Calculated properties

We ran optB88-vdW on a film with its surfaces parallel to the (11-20) planes of AlBN2 (parent-cubic {110} orientation, thickness of about 7 Å, with replacement of the outermost aluminum by antimony) and found that its conduction band minimum below the vacuum level is 3.04 eV.

When a neutral Te vacancy (site 5 of 6) in Zn5CdTe6 [P1, no. 1] (24-atom supercell, elemental reference states) is calculated with GGA-PBEsol, the formation enthalpy is 2.70 eV.

When an Au dopant on a Pt site in PtRb2S2 [Immm, no. 71] (25% Au substitution) is calculated with GGA-PBE, the a-axis lattice constant is 3.735 angstrom, the unit cell dimension b is 7.413 angstrom, the c is 10.01 angstrom, the mean dopant-site bond length (CN = 4) is 2.540 angstrom and the relative change in volume per atom is 1.752 %.

We ran rev-vdW-DF2 on Mo3WTe8 [P-6m2, no. 187] and found that its a-axis lattice constant is 3.535 angstrom and its c is 28.16 angstrom.

When B substituting for Ga (site 1 of 2) in AlGaP2 [P-4m2] (1 in 6) is calculated with GGA-PBE, the a-axis lattice constant is 3.835 angstrom, the c is 16.28 angstrom, the mean dopant-site bond length (CN = 4) is 2.061 angstrom and the relative change in volume per atom is -4.331 %.

When a Pb dopant on an In site in MgGaInO4 [R3m, no. 160] (1/4 substitution) is calculated with r2SCAN+rVV10 (remark: doubtful: it includes the strain energy of another functional's geometry), the substitution energy is 2.76 eV.

We ran r²SCAN on S substituting for Cl in a sheet of V2Cl3Br3 (16.7% S) and found that its height difference Δz between the highest and lowest atoms is 3.036 angstrom and its mean dopant-site bond length (CN = 2) is 2.226 angstrom.

When a neutral Ge vacancy in CdCr6Ge [Pm-3, no. 200] (32-atom supercell, elemental reference states) is calculated with GGA-PBE (remark: doubtful: it includes the strain energy of another functional's geometry), the formation enthalpy is 2.78 eV.